Calculated properties

Formula	Symmetry	System	Theory	Result
zirconium nitride bromide (ZrNBr)	R-3m	(0001) facet, outermost layer Br, subsurface Zr, from the bulk band edges	r2SCAN+rVV10	ionization potential 6.4 eV
NbSbO4	Pna21	interstitial H, in the growth that favours it most	r2SCAN with HSE06 band edges	formation energy with Fermi level in mid gap 0.39 eV